Simulation summary

[HSE] o-HfO2 in #29, Ar interstitial (remark: the guest may have taken a host atom's site): distance from the Ar atom to its nearest neighbour, Hf (charge +2) = 2.44 Å